[r2SCAN+rVV10] amorphous SiO2 with 4.1×10¹⁴ OH/cm², reaction O-H* + InMe3 → O-InMe2* + CH4 (InMe3 = trimethylindium), slab cell with a surface area of 1.45 nm² (remark: one patch of a glass that a learned potential made; the slab has a lower form): H–C separation at the saddle point for the bond that forms = 1.48 angstrom, In–O separation at the saddle point for the bond that forms = 3.19 angstrom, O–H separation at the saddle point for the bond that breaks = 1.18 angstrom, In–C separation at the saddle point for the bond that breaks = 2.36 angstrom, lower limit of the transition-state imaginary frequency = 867 cm^-1, ΔZPE‡ relative to the separated reactants = -0.05 eV